Relaxed structures from a DFT study of amorphous Ir45Ta30N25; melt-quenched

They can include metastable forms, forms that only their symmetry keeps from distorting, and reference structures, such as a clean host or a free molecule. Many lattices were held, and may come from another functional. Learned potentials proposed many of the starting structures, and made any amorphous part.

A cell of the glass (63 Ir, 35 N and 42 Ta atoms), relaxed in PBEsol with its volume free:
140
Lattice="12.5401 0 0 0 12.5401 0 0 0 12.5401" pbc="T T T"
Ir 10.703 1.569 0.028
Ta 11.979 6.833 0.042
N 6.942 1.363 0.232
Ir 2.805 2.999 0.165
Ir 7.708 8.474 0.208
N 1.076 5.631 0.365
Ir 4.481 5.136 0.704
Ir 1.207 11.132 0.743
N 7.718 3.946 0.782
Ta 8.526 0.295 0.877
Ta 7.754 6.055 0.885
Ir 9.242 10.402 1.232
Ir 0.527 1.57 1.301
Ir 3.661 10.295 1.282
Ta 5.346 0.542 1.387
Ir 9.839 7.73 1.392
Ir 11.339 11.841 1.502
Ir 10.437 5.153 1.684
N 5.88 6.166 1.75
Ta 1.308 8.425 1.677
Ir 6.451 10.538 1.661
Ir 2.765 0.302 1.819
N 9.276 1.912 1.824
Ta 2.242 5.069 1.886
N 11.931 7.677 1.91
Ta 4.62 7.87 1.922
Ir 4.76 2.887 2.183
N 7.119 12.446 2.319
N 2.66 7.053 2.381
Ir 12.399 3.724 2.683
Ta 10.985 1.581 2.824
Ir 2.223 2.639 2.829
Ta 8.218 3.394 2.803
N 6.109 8.944 2.97
Ir 0.208 10.327 2.992
N 6.256 3.709 3.164
Ta 8.124 8.991 3.185
Ir 8.668 6.264 3.36
Ir 4.468 11.477 3.436
Ta 6.091 5.666 3.725
Ir 2.81 9.531 3.656
N 4.684 7.076 3.801
Ta 10.276 11.169 3.822
Ta 11.165 7.857 3.886
Ir 10.303 4.327 4.106
Ta 1.739 12.041 4.115
Ir 4.002 1.374 4.178
N 7.698 1.829 4.257
N 8.189 10.929 4.326
Ta 6.851 12.451 4.278
N 10.05 0.555 4.426
Ir 1.691 4.504 4.495
Ta 2.795 6.767 4.491
N 9.82 9.24 4.453
Ir 0.854 8.414 4.922
Ta 5.249 8.685 4.962
N 5.473 10.761 5.074
Ta 6.155 2.949 5.199
N 5.047 4.79 5.245
Ir 11.913 0.619 5.316
Ir 1.699 1.889 5.382
Ta 9.409 2.192 5.378
Ir 12.336 5.943 5.397
Ir 8.118 4.887 5.529
Ir 7.412 7.386 5.463
N 5.531 0.948 5.604
Ir 12.269 10.629 5.585
Ir 11.891 3.226 5.726
N 10.573 7.077 5.728
Ir 3.497 10.838 5.898
Ir 3.608 3.664 6.045
Ta 8.541 9.779 6.037
N 3.964 7.366 6.158
Ta 3.855 1.097 6.779
Ir 1.4 12.188 6.819
Ta 10.284 5.401 6.928
Ta 5.306 5.852 7.022
Ir 1.672 6.998 7.015
N 7.888 11.536 6.975
Ir 1.212 4.267 7.126
Ta 11.667 8.205 7.128
Ta 5.897 11.177 7.094
N 9.09 1.871 7.222
Ir 1.507 9.63 7.442
N 10.028 9.674 7.373
Ir 6.958 3.857 7.553
Ir 6.599 8.666 7.641
Ta 3.908 8.695 7.696
Ir 0.653 1.863 7.85
Ir 7.852 6.348 7.865
Ta 11.541 11.127 8.069
Ta 10.788 2.494 8.242
Ta 8.091 0.629 8.271
Ir 4.667 3.017 8.327
Ir 3.187 5.201 8.445
N 11.011 6.832 8.442
Ir 3.395 11.313 8.477
N 9.824 12.09 8.575
N 11.038 4.409 8.68
N 12.333 9.392 8.729
Ir 5.497 0.504 8.793
Ta 0.186 5.641 8.861
Ta 8.567 10.369 8.884
Ir 9.045 4.273 9.185
Ir 4.895 7.096 9.371
Ir 2.251 7.539 9.442
Ir 1.027 12.324 9.394
Ir 5.756 10.43 9.61
Ta 1.892 2.968 9.82
Ir 6.789 2.758 9.91
N 9.174 8.744 9.872
Ta 9.732 6.861 10.048
N 2.203 10.793 10.015
Ta 6.914 5.464 10.236
Ir 7.201 8.147 10.163
Ir 11.995 1.582 10.408
Ir 9.251 1.992 10.423
N 0.891 4.617 10.5
Ta 0.774 9.42 10.534
Ir 9.779 12.082 10.6
Ir 4.133 1.835 10.682
Ir 4.519 4.44 10.678
N 11.248 7.838 11.016
Ta 6.604 0.346 11.057
Ta 2.474 5.785 11.345
N 8.566 5.694 11.409
Ta 3.545 11.38 11.402
Ir 12.064 11.539 11.42
Ta 10.175 9.483 11.552
Ir 7.678 10.779 11.583
Ir 1.74 0.856 11.699
Ir 5.5 7.058 11.88
Ir 3.034 8.33 11.936
N 4.742 0.357 11.95
Ir 5.344 9.583 12.028
Ta 9.379 3.945 12.089
N 11.088 5.035 12.167
N 0.989 8.278 12.229
Ta 0.151 3.714 12.331
Ta 6.09 3.158 12.453

A cell of the glass (63 Ir, 35 N and 42 Ta atoms), relaxed in PBEsol with its volume free:
140
Lattice="12.512 0 0 0 12.512 0 0 0 12.512" pbc="T T T"
Ir 2.354 4.876 0.017
N 5.931 8.436 0.001
Ir 3.301 2.453 0.066
N 10.529 7.909 0.118
Ta 4.879 0.293 0.362
Ir 12.243 4.994 0.512
Ta 9.773 6.034 0.454
Ir 8.959 2.681 0.671
Ir 11.773 10.723 0.952
Ta 9.4 9.29 1.094
Ta 3.787 9.414 1.133
N 8.39 7.295 1.22
Ta 12.303 8.109 1.176
N 5.142 10.965 1.227
N 5.817 5.884 1.305
Ir 9.828 0.2 1.383
Ta 11.353 2.654 1.43
Ir 7.113 4.19 1.557
Ir 3.786 6.603 1.627
N 7.483 9.762 1.665
Ir 1.454 3.029 1.775
Ta 6.563 7.857 1.757
Ir 1.764 10.726 1.884
Ir 2.819 0.648 2.127
Ir 4.917 2.577 2.06
Ir 12.472 0.421 2.31
Ta 7.308 1.425 2.302
Ta 1.391 5.651 2.498
Ir 11.239 6.094 2.7
Ir 8.484 6.283 3.026
Ir 2.013 8.153 2.955
Ir 10.325 11.026 3.173
Ta 5.116 11.327 3.205
N 11.009 3.22 3.329
Ta 5.575 5.365 3.308
Ta 9.056 3.712 3.36
N 3.471 5.487 3.43
Ir 4.579 8.522 3.408
N 6.818 12.322 3.358
Ir 10.168 8.391 3.476
Ir 12.453 9.517 3.506
N 1.134 3.866 3.579
N 8.854 1.576 3.726
Ir 7.809 9.77 3.681
Ta 3.059 3.596 4.079
Ir 4.255 1.294 4.209
Ir 2.74 11.361 4.234
N 0.251 0.601 4.286
Ir 6.138 3.109 4.316
N 5.793 9.874 4.364
Ta 10.855 1.473 4.524
Ta 12.11 4.432 4.729
Ir 0.385 6.954 4.743
Ir 6.52 7.271 4.727
Ta 8.18 12.26 4.856
N 10.253 12.02 5.004
Ir 10.22 6.242 5.112
Ta 3.064 6.711 5.115
Ir 7.76 5.041 5.237
Ir 1.652 9.159 5.49
Ta 12.102 11.399 5.481
Ta 1.848 0.914 5.579
Ir 8.258 2.223 5.595
N 8.298 10.206 5.639
N 4.779 7.692 5.686
Ta 8.733 8.283 5.718
N 3.867 4.673 5.789
N 11.665 2.798 5.857
N 2.184 2.899 5.858
Ta 4.359 9.687 5.885
Ir 11.416 8.693 5.978
N 6.666 11.961 6.216
Ir 4.625 12.337 6.236
Ir 10.008 3.958 6.394
N 0.448 5.552 6.383
Ta 4.305 2.713 6.496
N 0.061 0.513 6.687
Ta 5.362 5.98 6.749
Ir 2.315 11.131 6.969
Ir 6.578 3.562 7.087
Ta 2.06 4.574 7.118
N 3.226 6.297 7.254
Ir 8.665 6.017 7.418
Ta 7.514 10.435 7.49
Ta 6.764 0.916 7.58
N 5.62 9.533 7.553
Ta 11.775 2.07 7.733
Ta 11.424 6.203 7.717
Ir 9.243 1.894 7.955
Ta 0.254 9.227 7.981
Ir 3.162 0.929 8.141
Ir 7.084 7.999 8.139
Ir 9.711 8.42 8.087
Ir 12.404 11.785 8.225
N 3.339 2.993 8.278
Ta 4.659 11.043 8.597
N 5.524 6.797 8.723
N 6.514 11.765 8.81
N 7.045 3.056 8.998
Ir 9.859 4.294 8.96
N 1.77 5.08 9.128
N 12.373 7.526 9.07
Ir 10.387 10.556 9.138
Ta 3.599 6.191 9.206
Ta 6.722 5.083 9.329
Ir 0.051 3.895 9.42
Ta 5.104 2.554 9.455
Ir 2.08 11.381 9.492
Ir 8.38 12.083 9.522
Ir 10.714 0.701 9.726
Ir 0.931 1.225 9.787
N 2.426 7.717 9.814
Ir 8.771 6.777 9.949
N 4.611 4.518 10.05
Ta 2.583 3.437 10.168
Ir 8.29 9.351 10.338
Ir 6.003 0.334 10.443
Ta 8.281 2.141 10.398
Ta 0.953 6.345 10.649
Ir 3.399 0.733 10.705
Ir 11.007 5.673 10.714
Ta 6.167 7.677 10.691
Ta 11.123 8.462 10.749
Ir 12.335 10.922 10.796
Ta 1.84 9.256 10.963
Ir 4.348 10.814 11.079
Ir 10.632 3.057 11.166
N 6.532 5.859 11.293
Ir 8.116 4.6 11.571
Ir 3.407 7.102 11.657
N 3.692 9.076 11.675
Ir 9.743 11.123 11.746
Ir 0.723 2.806 11.839
N 0.459 8.035 11.787
Ir 11.605 0.704 12.095
Ir 6.171 2.462 12.165
Ta 4.966 4.781 12.176
Ta 1.512 0.009 12.412
Ir 7.762 0.281 12.42
Ta 6.766 10.298 12.375

A cell of the glass (63 Ir, 35 N and 42 Ta atoms), relaxed in PBEsol with its volume free:
140
Lattice="12.5012 0 0 0 12.5012 0 0 0 12.5012" pbc="T T T"
Ta 7.988 3.971 0.137
Ir 6.135 0.235 0.237
N 3.402 3.174 0.401
N 5.993 3.696 0.531
N 6.642 9.054 0.516
Ta 5.123 10.428 0.634
Ta 11.851 12.435 0.635
Ta 2.069 1.724 0.746
Ir 0.219 4.335 0.926
N 2.666 7.705 0.93
N 0.034 10.491 0.984
Ir 1.946 11.376 1.031
Ir 8.127 1.452 1.249
N 8.077 5.65 1.327
N 5.236 6.345 1.382
Ta 10.119 6.387 1.365
N 8.985 8.05 1.406
N 9.406 10.599 1.486
Ta 0.893 8.658 1.563
Ta 6.998 7.324 1.692
Ta 4.277 4.485 1.753
Ir 10.017 3.786 1.869
Ir 1.974 5.939 1.934
Ir 4.164 0.243 2.014
Ir 5.772 2.281 1.986
Ta 11.945 2.22 2.429
Ta 4.032 7.594 2.49
N 4.745 9.623 2.476
N 11.308 0.27 2.591
Ir 11.261 10.367 2.66
Ta 9.255 12.223 2.771
Ir 1.829 3.577 2.985
Ir 1.77 0.85 3.104
Ir 6.699 0.225 3.181
Ta 8.996 9.197 3.158
Ta 3.054 10.639 3.245
Ta 12.175 5.147 3.281
N 2.232 8.738 3.263
Ir 8.237 5.302 3.357
Ir 11.638 7.673 3.384
Ir 8 2.646 3.495
N 7.921 10.901 3.8
Ta 6.042 10.097 4.007
Ir 3.495 5.405 4.052
Ir 5.512 3.62 4.171
Ir 6.945 7.724 4.223
Ir 0.742 9.757 4.289
Ir 10.301 3.785 4.426
Ta 1.465 7.215 4.438
Ta 11.852 12.255 4.585
Ir 4.502 0.054 4.661
N 9.807 0.139 4.728
Ir 0.416 2.286 4.827
Ta 3.347 2.39 4.771
Ir 9.457 6.975 4.83
Ir 4.218 7.975 5.096
Ir 10.729 9.464 5.167
Ir 1.984 11.927 5.273
Ir 5.616 5.816 5.389
Ir 1.417 4.684 5.495
Ir 7.765 4.092 5.641
Ir 6.702 1.635 5.662
Ta 9.427 1.864 5.843
Ir 11.51 5.764 5.824
Ta 8.747 11.305 5.851
N 11.623 1.353 6.04
Ir 3.974 10.328 5.986
Ir 6.243 11.559 6.341
Ir 1.986 8.632 6.506
Ir 8.673 8.678 6.559
Ta 3.223 6.242 6.713
Ir 0.112 10.67 6.651
N 3.549 2.645 6.793
Ir 7.609 6.402 6.935
Ta 5.35 3.843 6.985
Ta 6.025 8.747 6.963
Ir 1.882 1.369 7.057
Ta 12.234 3.295 7.141
Ta 9.621 4.821 7.22
N 9.262 0.299 7.306
Ta 4.508 0.812 7.41
N 10.244 2.894 7.532
Ta 11.37 7.843 7.535
Ta 11.259 0.276 7.649
Ir 0.736 6.12 7.619
N 6.145 2.115 7.747
Ir 10.364 10.234 7.794
Ir 2.417 11.389 7.872
N 3.854 4.952 8.159
N 6.56 5.143 8.176
Ta 7.478 0.659 8.274
Ir 7.569 10.414 8.348
Ir 4.924 10.734 8.472
Ta 2.547 3.426 8.592
Ir 3.77 8.334 8.551
N 5.79 7.79 8.708
Ir 1.083 8.508 9.01
N 10.616 6.99 9.14
Ir 9.009 8.453 9.128
Ir 0.349 1.569 9.185
N 9.162 4.577 9.185
Ir 0.14 11.133 9.172
N 8.502 2.05 9.28
Ir 2.999 0.973 9.498
Ta 7.325 3.732 9.464
Ir 2.472 6.026 9.501
Ta 5.122 5.987 9.47
Ir 0.257 4.272 9.552
Ta 10.371 2.849 9.651
Ir 5.496 0.203 10.134
N 5.484 4.097 10.349
Ta 2.979 10.6 10.342
N 3.177 2.882 10.373
Ta 9.162 6.233 10.43
Ta 6.105 8.916 10.446
Ir 10.153 10.426 10.42
Ir 11.036 0.317 10.567
Ta 12.264 6.82 10.765
N 1.813 9.062 10.829
Ir 7.459 11.209 10.798
N 8.02 7.949 10.852
Ir 7.776 1.459 11.122
N 7.598 5.077 11.063
N 5.217 7.189 11.171
Ir 1.097 12.425 11.193
N 1.692 6.304 11.346
Ta 4.912 2.568 11.516
Ta 3.256 7.681 11.456
N 4.335 9.586 11.543
Ta 0.028 9.862 11.485
Ta 2.218 4.339 11.645
Ir 0.122 2.376 11.669
Ir 10.876 4.492 11.742
Ir 3.644 0.072 11.944
N 10.478 6.535 11.887
Ir 5.387 5.401 12.015
Ir 10.115 2.089 12.3
N 12.465 8.042 12.379
Ta 8.523 9.372 12.36
Ir 9.382 12.013 12.445
